Simulation summary

Compound; Space group; System; Functional; Result; measured
NH4ZnF3; P-4m2; -; r2SCAN+rVV10; heat of formation -1.53 eV/atom; -
Na2CdSiO4; Pc; carriers: electrons; HSE06 with spin-orbit coupling where it matters; effective mass of electrons 0.46 m_e; -
potassium sodium magnesium fluoride KNaMg2F6; #225; -; r2SCAN+rVV10; heat of formation -3.56 eV/atom; -
zinc silicon arsenide; #115; -; hybrid DFT (HSE06); calculated electronic band gap 0.82 eV; ZnSiAs2 (chalcopyrite, I-42d): band gap = 1.7 eV (300 K, direct)
barium strontium oxide BaSr4O5; #12; -; DFT (r2SCAN); magnetic moment per atom 0.00 μ_B/atom; -
iron gallium rhodium oxide FeGaRh2O6; #146; start: r²SCAN; G0W0 from r2SCAN; "r2SCAN+G0W0 band gap 2.14 eV; minimum spin-conserving direct band gap (r2SCAN+G0W0) 2.19 eV; CBM spin splitting (G0W0, r²SCAN starting point) 0.00 eV; VBM spin splitting from G0W0 with an r2SCAN starting point 0.00 eV"; -
TiV4C; P4/nmm; -; DFT (r2SCAN); calculated electronic band gap 0.00 eV; -
gallium aluminum phosphide GaAlP2; #115; carriers: electrons; full matrix elements in PBEsol, on HSE06's bands; electron mobility calculated with full electron–phonon matrix elements 260 cm² V⁻¹ s⁻¹; -
KMgBr3; Pnma; -; r2SCAN+rVV10; "shear modulus 14 GPa; elastic modulus (E) 35 GPa"; -
barium zinc oxide Ba2Zn5O7; #36; -; r2SCAN, of the electrons alone, at long wavelengths; "birefringence 0.027; refractive index (RI) 2.049"; -
Ba-Mg-Sn-Bi compound BaMgSnBi; #139; -; r2SCAN+rVV10; "crystallographic density Dx 6.08 g/cm3; energy above the convex hull of competing phases 104 meV/atom; atomization energy per atom 3.18 eV/atom; DOS at EF 0.30 per eV per atom"; -
WZ gallium arsenide; -; -; hybrid DFT (HSE06); "calculated lowest direct bandgap 1.44 eV; calculated band gap including spin-orbit coupling 1.32 eV"; "GaAs (F-43m): band gap = 1.42 eV (298 K, direct); GaAs (phase not stated): band gap = 1.42 eV (approximate, undoped)"